Computed values

CaNi2Ga3 (P6/mmm)
functional: r2SCAN
g(EF): 0.59 per eV per atom

AlIrSrSi₂ (I4̄m2, tetragonal)
functional: r2SCAN
g(EF): 0.28 per eV per atom